Compound	Symmetry	Method	Result
Ba4Au2AsP	P2/m	PET-MAD-S 1.6 (machine-learned potential)	shear modulus (Hill average) 17.22 GPa; Young's modulus (Hill average) 43.95 GPa; Poisson's ratio (Hill average) 0.276; longitudinal speed of sound in a polycrystal 3.071 km/s; transverse speed of sound in a polycrystal 1.708 km/s; elastic Debye temperature 170.1 K
AuBa2As	No. 166	DFT (PBEsol)	shear modulus (Hill average) 13.63 GPa; Young's modulus (Hill average) 35.18 GPa; elastic constant C11 53.16 GPa; elastic constant C12 17.73 GPa; elastic constant C13 24.15 GPa
Ge7C	No. 6	MACE-MPA-0 (machine-learned potential)	shear modulus (Hill average) 34.71 GPa; Young's modulus (Hill average) 89.62 GPa; Poisson's ratio (Hill average) 0.291; Vickers hardness (empirical estimate) 5.241 GPa; longitudinal speed of sound in a polycrystal 4.695 km/s; transverse speed of sound in a polycrystal 2.549 km/s
GeSn10C	No. 156	PET-OMat-S (machine-learned potential)	shear modulus (Hill average) 18.11 GPa; Young's modulus (Hill average) 47.13 GPa; elastic constant C11 61.81 GPa; elastic constant C12 29.60 GPa; elastic constant C13 23.13 GPa; elastic constant C33 81.20 GPa
RbK4CuO2Se	P4/mmm	DFT (PBEsol)	shear modulus (Hill average) 11.84 GPa; Young's modulus (Hill average) 30.84 GPa; elastic constant C11 48.14 GPa; elastic constant C12 9.38 GPa; elastic constant C13 15.15 GPa
AgNiIrBa	No. 160	MACE-MPA-0 (machine-learned potential)	shear modulus (Hill average) 23.45 GPa; Young's modulus (Hill average) 62.23 GPa; elastic constant C11 143.7 GPa; elastic constant C12 52.55 GPa; elastic constant C13 39.86 GPa; elastic constant C33 55.92 GPa
Cs4Br2IClF4	No. 38	DFT (PBEsol)	shear modulus (Hill average) 6.59 GPa; Young's modulus (Hill average) 17.57 GPa; highest zone-centre vibration of the computed cell 332.8 cm⁻¹; energy of mixing from Cs2BrClF2 and Cs2BrIF2 in the I4mm structure 6.397 meV/atom; Poisson's ratio (Hill average) 0.333; longitudinal speed of sound in a polycrystal 2.496 km/s
Mn3Ta2Si	No. 166	SevenNet-l3i5 (machine-learned potential)	shear modulus (Hill average) 71.38 GPa; Young's modulus (Hill average) 194.3 GPa; elastic constant C11 361.1 GPa; elastic constant C12 209.2 GPa; elastic constant C13 176.0 GPa; elastic constant C33 285.3 GPa
Ir4P4TeS3	R3	PET-OMat-S (machine-learned potential)	shear modulus (Hill average) 115.7 GPa; Young's modulus (Hill average) 284.4 GPa; highest zone-centre vibration of the computed cell 442.1 cm⁻¹; energy of mixing from IrPTe and IrPS in the P213 structure 69.61 meV/atom; Poisson's ratio (Hill average) 0.229; longitudinal speed of sound in a polycrystal 5.895 km/s
HgPdF6	No. 148	PET-OMat-S (machine-learned potential)	shear modulus (Hill average) 10.45 GPa; Young's modulus (Hill average) 27.16 GPa; elastic constant C11 32.10 GPa; elastic constant C12 9.06 GPa; elastic constant C13 22.47 GPa; elastic constant C33 49.26 GPa
Ba2PI	No. 160	PET-OMAD-S (machine-learned potential)	shear modulus (Hill average) 11.75 GPa; Young's modulus (Hill average) 30.31 GPa; elastic constant C11 39.10 GPa; elastic constant C12 15.62 GPa; elastic constant C13 15.83 GPa; elastic constant C33 43.77 GPa
Pt2IrCr3Zr6	No. 65	PET-OMat-S (machine-learned potential)	shear modulus (Hill average) 51.39 GPa; Young's modulus (Hill average) 137.5 GPa; highest zone-centre vibration of the computed cell 226.6 cm⁻¹; energy of mixing from Zr2CrPt and Zr2CrIr in the P4/mmm structure 1.983 meV/atom; Poisson's ratio (Hill average) 0.338; longitudinal speed of sound in a polycrystal 4.561 km/s
LuNa3F6	No. 146	PET-MAD-S 1.6+D3(BJ) (machine-learned potential)	shear modulus (Hill average) 20.97 GPa; Young's modulus (Hill average) 55.40 GPa; elastic constant C11 84.95 GPa; elastic constant C12 46.34 GPa; elastic constant C13 36.70 GPa; elastic constant C33 63.52 GPa
IrMo	No. 123	PET-OMAD-S (machine-learned potential)	shear modulus (Hill average) 168.8 GPa; Young's modulus (Hill average) 427.4 GPa; elastic constant C11 595.4 GPa; elastic constant C12 95.72 GPa; elastic constant C13 214.3 GPa; elastic constant C33 495.2 GPa
MgLaIr2Ge2	P-3m1	SevenNet-l3i5 (machine-learned potential)	shear modulus (Hill average) 40.08 GPa; Young's modulus (Hill average) 106.5 GPa; elastic constant C11 179.8 GPa; elastic constant C12 85.50 GPa; elastic constant C13 68.84 GPa; elastic constant C33 138.7 GPa
CdHg2Zn2S5	I-4m2	Stillinger-Weber (force field)	shear modulus (Hill average) 25.02 GPa; Young's modulus (Hill average) 67.38 GPa; elastic constant C11 124.5 GPa; elastic constant C12 45.08 GPa; elastic constant C13 55.56 GPa; elastic constant C33 98.49 GPa
ordered Sn0.1Ge0.2Si0.7	No. 160	PET-OMat-S (machine-learned potential)	shear modulus (Hill average) 48.85 GPa; Young's modulus (Hill average) 119.3 GPa; elastic constant C11 142.1 GPa; elastic constant C12 37.38 GPa; elastic constant C13 32.15 GPa; elastic constant C33 155.3 GPa
Ga2BaAs2	No. 166	MACE-MPA-0 (machine-learned potential)	shear modulus (Hill average) 26.54 GPa; Young's modulus (Hill average) 66.00 GPa; elastic constant C11 77.23 GPa; elastic constant C12 13.96 GPa; elastic constant C13 30.94 GPa; elastic constant C33 83.78 GPa
WZn2MgN4	No. 121	DFT (PBEsol)	shear modulus (Hill average) 63.15 GPa; Young's modulus (Hill average) 166.1 GPa; elastic constant C11 214.9 GPa; elastic constant C12 119.4 GPa; elastic constant C13 122.1 GPa
Bi2GeTe4	No. 12	MACE-MPA-0 (machine-learned potential)	shear modulus (Hill average) 14.89 GPa; Young's modulus (Hill average) 38.82 GPa; Poisson's ratio (Hill average) 0.304; longitudinal speed of sound in a polycrystal 2.741 km/s; transverse speed of sound in a polycrystal 1.455 km/s; elastic Debye temperature 149.8 K
CaB2SiO6	No. 148	MACE-MPA-0 (machine-learned potential)	shear modulus (Hill average) 77.57 GPa; Young's modulus (Hill average) 196.8 GPa; elastic constant C11 364.8 GPa; elastic constant C12 90.65 GPa; elastic constant C13 74.02 GPa; elastic constant C33 163.9 GPa
PbAuAs	No. 156	SevenNet-l3i5 (machine-learned potential)	shear modulus (Hill average) 6.44 GPa; Young's modulus (Hill average) 18.57 GPa; elastic constant C11 78.46 GPa; elastic constant C12 49.92 GPa; elastic constant C13 44.77 GPa; elastic constant C33 53.74 GPa
SnInCaH	No. 156	DFT-LDA	shear modulus (Hill average) 27.38 GPa; Young's modulus (Hill average) 68.61 GPa; elastic constant C11 102.5 GPa; elastic constant C12 41.45 GPa; elastic constant C13 23.10 GPa; elastic constant C33 58.95 GPa
SnVTa	No. 74	MACE-MPA-0 (machine-learned potential)	shear modulus (Hill average) 69.00 GPa; Young's modulus (Hill average) 183.3 GPa; Poisson's ratio (Hill average) 0.328; longitudinal speed of sound in a polycrystal 4.966 km/s; transverse speed of sound in a polycrystal 2.512 km/s; elastic Debye temperature 321.4 K